With PBEsol on r²SCAN geometries, we obtain for the recoil ejection of F from the surface of amorphous HfO2 with 6.7 OH per nm², then modified (added HF: 0.8 per nm²) (kick along the outward normal to the F atom, which has 1 F-Hf bond to the surface and lies 0.48 Å below the highest atom, 1.19 nm² cell at 0 K) (remark: not checked against measurements; a learned potential made the glass) an energy required to fully detach neutral F without re-optimisation of any atomic positions of 7.61 eV. With RPBE on r²SCAN geometries, we obtain for the recoil ejection of SiI from the surface of I-modified (100) Si (2×1 reconstruction, starting termination of one H per dimer atom, 3.4 I-for-H substitutions per nm²) (kick along the outward normal to the group SiI as a whole, which has 3 Si-Si bonds to the surface and whose Si lies 2.27 Å below the highest atom, 1.18 nm² cell at 0 K) (remark: the same calculation in r2SCAN missed its lab check on differences between elements' cohesive energies) an unrelaxed binding energy of SiI (cost of removal as a neutral unit, all atoms fixed) of 5.61 eV.